| crystal | symmetry | case | functional | remark | result |
|---|---|---|---|---|---|
| gas-phase reaction SnMe3I → SnMe3 + I | - | - | ωB97M(2)//PBE0-D3(BJ) | - | bond dissociation enthalpy at 298 K 300.2 kJ/mol |
| gas-phase dissociative electron attachment e⁻ + GeMeBr3 → GeBr3⁻ + CH3 | - | - | B2GP-PLYP-D3(BJ)//ωB97X-D3(BJ) | not checked against measurements | thermochemical threshold energy at 0 K -0.64 eV |
| Σ3 (111)[1-10] symmetric tilt grain boundary in L12 Al3Sc | - | - | r²SCAN | not checked against measurements | work of separation 2.64 J/m² |
| Σ5 (110)/(7-10)[001] asymmetric tilt grain boundary in rock-salt TiN | - | - | r²SCAN | may depend on the cell's size | radius of the largest interstitial hole, to the nearest nucleus 2.35 Å |
| ZnEt2 adsorbed on bare β-Mo2N(001) | - | coverage 0.69 per nm², reacted: split into Zn (on Mo) and 2 × C2H5 (on Mo), 2 Zn-C bonds opened | rev-vdW-DF2 | the same calculation in r2SCAN+rVV10 missed its lab check; the surface is metastable, as it has a lower form; other products may be lower | reactive adsorption energy from the gas (negative if exothermic) -2.27 eV |
| isolated neutral Hg–Tl diatomic system | - | lowest electronic state found, relative to the separate atoms | scalar-relativistic PBE0 | not checked against measurements | interaction energy (1 Å apart) 407.2 eV; interaction energy (1.1 Å apart) 263.3 eV |
| diamond-cubic germanium | #227 | substitutional N dopant (N(Ge)), charge -1 | PBEsol | from a small supercell, whose images affect the defect strongly; the host's gap nearly or wholly closes in this functional; the force constants are rough | stretching force constant between N and Ge (the 4 nearest Ge) 2.3 eV/Å² |
| the aqueous cleavage of the Si-N bond of Si(OH)3-NHSiH3 (a cluster model of silicon nitride) by HF with H3PO4 | - | 3 further explicit waters, etchant at 1 mol/L, its parts already together, associative path | LC-ωPBE-D3(BJ)/SMD//B3LYP-D4 | this method missed its lab check; in ωB97M-V/SMD it lies below a neighboring minimum, so is no barrier from that side | Gibbs energy of the second transition state relative to the separated reactants (Si-N breaks, 25 °C) -1.3 kJ/mol |
| vacancy-compensated Yb-doped HfO₂ in the antipolar Pbca structure, 18.8% Yb on cation sites, 4.69% V_O on O sites | - | stress-free, one quasi-random Hf26Yb6O61 cell | LDA | not checked against measurements; the antipolar phase is strongly distorted | shortest edge of the pseudocubic cell 5.023 Å; middle edge of the pseudocubic cell 5.061 Å; longest edge of the pseudocubic cell 5.143 Å |
| w-GaN:B with B at 4.17% of cation sites | - | (0001) film at +3% biaxial strain, one quasi-random Ga46B2N48 cell | r²SCAN | not checked against measurements | lattice constant a 3.252 Å; lattice constant c 5.072 Å |
| dimer-reconstructed Si(100)-(2×1) surface with each dimer atom capped by one H | - | etch step (*Si)2(*SiH)SiH + H2(g) → (*Si)(*SiH)SiH2 + *SiH (H2 breaking the Si-Si back bond), 1.18 nm² cell | r²SCAN+rVV10 | - | zero-point correction to the activation barrier (from the adsorbed state) -0.01 eV; zero-point correction to the transition-state energy (relative to the separated reactants) 0.04 eV; zero-point correction to the adsorption energy before reaction 0.04 eV; zero-point correction to the reaction energy (from the separated reactants to the product) 0.14 eV |
| unsupported 5-cation-layer ZrO₂ (010) slab cleaved from the monoclinic P21/c phase | - | bare | PBEsol on r²SCAN+rVV10 geometries | not checked against measurements; it may have no barrier to the lower form; only metastable | surface energy (mean of both faces) 1.65 J/m²; energy relative to the bulk monoclinic (P21/c) phase 551.5 meV per cation; magnitude of the difference between its faces' vacuum levels 0.16 eV |